amorphous InGaZnO4, O atom (neighbours Ga at 1.85 Å (which has 4 O), Zn at 1.97 Å (4 O), Ga at 2.09 Å (5 O), Zn at 2.11 Å (6 O); 2.4 Å from the defect) at interstitial H (charge 0; as H on metal; nearest metals Zn at 1.7 Å, Ga at 2.2 Å, Zn at 2.8 Å, Ga at 2.8 Å and Ga at 3.0 Å)
functional: HSE06 on r2SCAN geometries
remark: a learned potential made the glass; this form is never the stable one in HSE06
¹⁷O isotropic hfcc: -24.6 MHz
smallest-magnitude principal value of the ¹⁷O hyperfine tensor: -13.7 MHz
intermediate-magnitude principal component of the oxygen-17 hyperfine interaction: -13.9 MHz
principal value of A(¹⁷O) with the largest magnitude: -46.3 MHz